Calculated properties

1. TaNb3Ga2 (space group Cmmm): r2SCAN theoretical band-gap energy 0.00 eV
2. AgBi (space group P63/mmc): r²SCAN+rVV10 g(E<sub>F</sub>) 0.42 per eV per atom
3. RhPt3Sn2 (space group Pmc21): r2SCAN theoretical SOC-corrected band gap 0.00 eV
4. RaPdTeO<sub>6</sub> (space group P312): r2SCAN ΔE(VB1–VB2) 0.24 eV